We ran LAK on r²SCAN geometries on an O atom (bonded to 2 In and 1 Ga; 3.47 Å from the defect) at an O vacancy holding one H (charge +1; as H on metal; the missing O was bonded to 1 In, 1 Ga and 1 Zn; nearest metals Ga at 1.7 Å, In at 2.3 Å, Zn at 2.4 Å, In at 3.3 Å and Zn at 3.3 Å) in a-In–Ga–Zn–O with cation ratio In:Ga:Zn = 2:1:2 (remark: such values missed their lab check; a learned potential made the glass) and found that its ¹⁷O QCC (C_Q) is 4.22 MHz.

When an O atom (bonded to 4 Zn; 3.31 Å from the defect) at interstitial H (charge -1; as a hydroxyl; nearest metals Zn at 2.4 Å, Zn at 2.6 Å, Zn at 2.6 Å, Zn at 2.6 Å and Zn at 2.7 Å) in amorphous Ga-Zn oxide (Ga:Zn = 1:2) is calculated with HSE06 on r²SCAN geometries (remark: such values missed their lab check; a learned potential made the glass; metals trap two of the electrons, and in HSE06 such forms are almost never as stable as charge +1; includes a lasting rearrangement of the glass), the ¹⁷O QCC (C_Q) is 1.76 MHz.

We ran r²SCAN with semicore states on an O atom (bonded to 3 In and 1 Zn at 2.02 to 2.34 Å) in a-In–Ga–Zn–O with cation ratio In:Ga:Zn = 3:2:1 (defect-free, quenched sample 6) (remark: such values missed their lab check; a learned potential made the glass) and found that its ¹⁷O QCC (C_Q) is 2.91 MHz.

We ran r²SCAN on an O atom (bonded to 1 In, 1 Ga and 2 Zn; 2.73 Å from the defect) at an O vacancy (charge +2; the missing O was bonded to 2 In and 1 Ga; nearest metals In at 2.0 Å, Ga at 2.1 Å, Ga at 2.5 Å, In at 2.7 Å and Ga at 3.3 Å) in a-InGaZnO4 (cooling rate 3 K/ps) (remark: such values missed their lab check; a learned potential made the glass) and found that its ¹⁷O QCC (C_Q) is 3.84 MHz and its η (EFG) is 0.22.

When an O atom (bonded to 2 In, 1 Ga and 1 Zn at 1.89 to 2.22 Å) in a-In–Ga–Zn–O with cation ratio In:Ga:Zn = 5:1:3 (defect-free, quenched sample 6) is calculated with r²SCAN with semicore states (remark: such values missed their lab check; a learned potential made the glass), the ¹⁷O QCC (C_Q) is 3.66 MHz.

When an O atom (bonded to 2 Ga and 1 Zn; to 2 Ga and 2 Zn without the defect; 1.77 Å from the defect) at an O vacancy (charge 0; the missing O was bonded to 2 Ga and 1 Zn; nearest metals Ga at 0.9 Å, Ga at 2.0 Å, Zn at 2.2 Å, Zn at 2.9 Å and Ga at 3.2 Å) in a-In–Ga–Zn–O with cation ratio In:Ga:Zn = 2:3:1 is calculated with r²SCAN (remark: such values missed their lab check; a learned potential made the glass; includes a lasting rearrangement of the glass; the sign means little, as η is near 1), the ¹⁷O QCC (C_Q) is 3.71 MHz and the η (EFG) is 0.91.

When an O atom (bonded to 1 In and 2 Zn at 1.90 to 2.07 Å) in a-In–Ga–Zn–O with cation ratio In:Ga:Zn = 4:1:1 (defect-free, quenched sample 6) is calculated with r²SCAN with semicore states (remark: such values missed their lab check; a learned potential made the glass), the ¹⁷O QCC (C_Q) is 5.10 MHz.

When an O atom (bonded to 2 In and 1 Zn; 3.58 Å from the defect) at an O vacancy with one H 4.4 Å away (charge -1; as H on metal; the missing O was bonded to 2 In and 2 Zn; the metals nearest to the vacant site are In at 1.8 Å, In at 2.0 Å, Zn at 2.2 Å, Zn at 3.2 Å and In at 3.5 Å) in In-Zn-O in the amorphous phase (In:Zn at. ratio 2:1) is calculated with LAK on r²SCAN geometries (remark: such values missed their lab check; a learned potential made the glass; the structure isn't a minimum in HSE06; it may ionize in a larger cell; metals trap two of the electrons, and in HSE06 such forms are almost never as stable as charge +1), the ¹⁷O QCC (C_Q) is 3.22 MHz.

We ran LAK on r²SCAN geometries on an O atom (bonded to 3 Ga; 3.40 Å from the defect) at an O vacancy (charge +2; the missing O was bonded to 3 Ga; nearest metals Ga at 1.7 Å, Ga at 2.1 Å, Ga at 2.8 Å, Ga at 3.1 Å and Ga at 3.6 Å) in amorphous Ga2O3 (remark: such values missed their lab check; a learned potential made the glass; includes a lasting rearrangement of the glass) and found that its ¹⁷O QCC (C_Q) is 5.09 MHz.

When an O atom (bonded to 4 In; 3.86 Å from the defect) at interstitial H (charge -1; as a hydroxyl; nearest metals In at 2.5 Å, In at 2.5 Å, In at 2.6 Å, In at 2.8 Å and In at 3.2 Å) in In-Ga-O in the amorphous phase (In:Ga at. ratio 3:1) is calculated with LAK on r²SCAN geometries (remark: such values missed their lab check; a learned potential made the glass; metals trap two of the electrons, and in HSE06 such forms are almost never as stable as charge +1; includes a lasting rearrangement of the glass), the ¹⁷O QCC (C_Q) is 1.32 MHz.

When an O atom (bonded to 3 Ga; 3.60 Å from the defect) at an O vacancy holding one H (charge -1; as H on metal; the missing O was bonded to 2 Ga and 1 Zn; nearest metals Ga at 1.5 Å, Ga at 1.7 Å, Zn at 2.3 Å, Ga at 3.2 Å and Ga at 3.3 Å) in a-In–Ga–Zn–O with cation ratio In:Ga:Zn = 1:3:2 is calculated with LAK on r²SCAN geometries (remark: such values missed their lab check; a learned potential made the glass; metals trap two of the electrons, and in HSE06 such forms are almost never as stable as charge +1), the ¹⁷O QCC (C_Q) is 5.82 MHz.

We ran r²SCAN with semicore states on an O atom (bonded to 3 Ga at 1.82 to 1.99 Å) in amorphous Ga-Zn oxide (Ga:Zn = 5:1) (defect-free, quenched sample 6) (remark: such values missed their lab check; a learned potential made the glass; the sign means little, as η is near 1) and found that its ¹⁷O QCC (C_Q) is 4.25 MHz.

When an O atom (bonded to 1 Ga and 2 Zn; 2.79 Å from the defect) at an O vacancy holding one H (charge +1; as H on metal; the missing O was bonded to 2 Ga and 2 Zn; nearest metals Ga at 1.7 Å, Ga at 2.2 Å, Zn at 2.5 Å, Zn at 2.5 Å and Zn at 2.9 Å) in Ga-Zn-O in the amorphous phase (Ga:Zn at. ratio 2:1) is calculated with HSE06 on r²SCAN geometries (remark: such values missed their lab check; a learned potential made the glass), the ¹⁷O QCC (C_Q) is 5.43 MHz.

When an O atom (bonded to 1 In and 3 Ga; to 3 Ga without the defect; 3.50 Å from the defect) at an O vacancy (charge 0; the missing O was bonded to 2 In and 1 Ga; nearest metals Ga at 1.6 Å, In at 1.7 Å, In at 2.7 Å, In at 2.9 Å and Ga at 3.4 Å) in amorphous In-Ga oxide (In:Ga = 1:2) is calculated with r²SCAN (remark: such values missed their lab check; a learned potential made the glass), the ¹⁷O QCC (C_Q) is 3.10 MHz and the η (EFG) is 0.43.

When an O atom (bonded to 1 In and 2 Ga; 3.53 Å from the defect) at an O vacancy (charge +2; the missing O was bonded to 2 In and 2 Ga; nearest metals Ga at 2.0 Å, Ga at 2.1 Å, In at 2.4 Å, In at 2.5 Å and Ga at 3.2 Å) in In-Ga-O in the amorphous phase (In:Ga at. ratio 1:1) is calculated with LAK on r²SCAN geometries (remark: such values missed their lab check; a learned potential made the glass), the ¹⁷O QCC (C_Q) is 2.72 MHz.

We ran LAK on r²SCAN geometries on an O atom (bonded to 1 In and 2 Ga at 1.83 to 2.14 Å) (the higher in coupling of 2 such) in In-Ga-O in the amorphous phase (In:Ga at. ratio 1:5) (defect-free, quenched sample 5) (remark: such values missed their lab check; a learned potential made the glass) and found that its ¹⁷O QCC (C_Q) is 4.86 MHz.